With r2SCAN, we obtain for Ba2CuWO6 in I4/mmm (at 300 K) a κph of 5.1 W/mK, a lattice thermal conductivity κl in the absence of isotopic disorder of 5.1 W/mK, a κL at 100 nm grain size of 3.9 W/mK, a thermal diffusivity α (lattice only) of 2.0 mm²/s, a constant-volume heat capacity of 2.50 MJ/(m³ K) and a Cv-weighted anharmonic phonon linewidth as % of frequency of 2.1. With r²SCAN+rVV10 and r²SCAN, we obtain for Hg3AsSe4Br in P63mc a longitudinal e_max of 0.16 C/m2, a highest longitudinal piezoelectric charge constant d of 6.5 pC/N, a largest shear piezoelectric strain coefficient of 5.4 pC/N, a magnitude of the hydrostatic piezoelectric coefficient dh of 5.3 pC/N, a largest longitudinal piezoelectric voltage constant of 68.8 mV m/N and a max. thickness-mode k² of 0.9 %.